First-principles data

## rhombohedral As2SbSn (space group R3m, #160), cadmium replacing antimony (CdSb), 1/7 substitution
MACE-MPA-0 (machine-learned potential) results
remark: doubtful: it includes the strain energy of another functional's geometry
substitution energy: 0.34 eV

## Ca3MgO4 (space group Pmmm), Zn substituting for Mg, 1 in 4
LDA results
remark: doubtful: it includes the strain energy of another functional's geometry
substitution energy: 2.59 eV

## L12-ordered Au3Cu, scandium replacing gold (ScAu), 1/24 substitution
r2SCAN results
substitution energy: -1.96 eV

## tetragonal Pt-Au-Zn compound PtAu2Zn (space group P4/mmm, #123), nickel replacing gold (NiAu), 1/16 substitution
PBEsol results
substitution energy: 0.09 eV